Q: What does rev-vdW-DF2 with spin-orbit coupling give for a stack of MoSe2, WSe2 and WSe2 (bottom to top) in AbA BcB CaC stacking (site letters run upward, cations lowercase and anions uppercase, layers constrained to equal in-plane lattice constants) (remark: not checked against measurements)?
A: The valence-band maximum (VBM) at K vs. vacuum above the slab is -5.083 eV, the layer-resolved VBM weight (layer 1, numbered bottom to top) is 0.00 %, the layer-resolved VBM weight (layer 2, numbered bottom to top) is 1 %, the layer-resolved VBM weight (layer 3, numbered bottom to top) is 99 %, the CBM energy at 0.56 of the distance from Γ to K, referenced to the top-surface vacuum level is -4.191 eV and the contribution of layer 1 from the bottom to the conduction band minimum is 59 %.

Q: What does r²SCAN-D4//PBE0-D3(BJ) give for the gas-phase reaction Ir(C5Me5)(cod) → Ir(cod) + C5Me5 (cod: 1,5-cyclooctadiene) (remark: not checked against measurements)?
A: The bond-breaking enthalpy at 298 K is 444.6 kJ mol⁻¹.

Q: What does r²SCAN-D4/SMD//B3LYP-D4 give for the aqueous cleavage of the Si-O bond of Si(CH3)3-OSi(OH)3 (a cluster model of a silylated oxide or low-k film) by F⁻ with NH4⁺ (3 additional explicit water molecules, 1 M preassociated etchant, associative pathway) (remark: this method missed its lab check)?
A: The Gibbs free energy of activation ΔG‡ at 25 °C for the greatest climb from the reactants or any previously reached minimum is 85.9 kJ mol⁻¹ and the log10 of the pseudo-first-order Eyring rate constant per bond in s⁻¹ at 25 °C and 1 mol/L preassociated etchant is -2.3.

Task: estimate the rev-vdW-DF2 result for the band of the umbrella of CH3 bonded to C (one mode per cell) at the reacting site after the step EtSH → SEt* + H* (EtSH dissociates at a bond to H) on Co(0001) (clean) (0.8 nm² supercell) (remark: such values missed their lab check in r2SCAN+rVV10; the product may have lower forms).
Answer: vibrational frequency in the harmonic approximation 1353 cm⁻¹

Q: What does HSE06 (relaxed in HSE06) give for N_O in amorphous In-Ga-Zn-O (In:Ga:Zn = 2:1:2) (original O-site coordination: 1 Zn + 3 In at 2.01, 2.08, 2.19 and 2.24 Å, respectively) (remark: a learned potential made the glass; not checked against measurements, and a related check on crystals missed; one site in one model)?
A: The ΔE_rxn of O vacancy filling (½N2 reference, charge 0 → -1, E_F = E_C, negative when favored) is 0.24 eV and the ΔE_rxn of O vacancy filling (½N2 reference, charge +2 → -1, E_F = E_C, negative when favored) is -1.12 eV.

Q: What does LAK on r²SCAN geometries give for an In atom (bonded to 5 O at 2.05 to 2.29 Å) in amorphous InGaZnO4 of low density (5.53 g/cm³) (defect-free, quenched sample 5) (remark: such values missed their lab check, which had only other elements; a learned potential made the glass)?
A: The ¹¹⁵In nuclear quadrupole coupling constant (C_Q) is -247 MHz.

Task: estimate the transition-state theory on optB88-vdW//r²SCAN+rVV10 result for the reaction benzotriazole → C6H5N3* (with its ring open) on bare Ru(0001) slab (surface cell area 1.01 nm², p = 10 Pa) (remark: r2SCAN+rVV10 missed its lab check on sticking probabilities).
Answer: log10 of net reaction events per site per second at 150 °C, disregarding competing reactions 4.4, log10 of net reaction events per site per second at 250 °C, disregarding competing reactions 4.3, log10 of net reaction events per site per second at 350 °C, disregarding competing reactions 4.3 and log10 of net reaction events per site per second at 450 °C, disregarding competing reactions 4.3

Task: estimate the PBE0-D3(BJ)//ωB97X-D3(BJ) result for the gas-phase dissociative ionization e⁻ + CuCp(NMe3) → Cu(NMe3) + Cp⁺ + 2 e⁻ (remark: not checked against measurements).
Answer: 0 K thermochemical threshold energy 11.37 eV